Crystal, Space group, Theory, Remark, Result
MgMn7S4Se4, P3m1, r2SCAN, not the ground state, net moment 2.19 μB per atom
2H-tantalum(IV) telluride, -, r²SCAN+D3(BJ), -, density of states within about 0.2 eV of the Fermi level 0.889 states/eV per atom; energy relative to the octahedral (1T) structure -5.87 meV/atom
CoPt5, Amm2, HSE06, -, calculated band gap 0.00 eV
ordered Hg0.25Mg0.75S, R3m, HSE06, -, mean electron mass 0.23 electron masses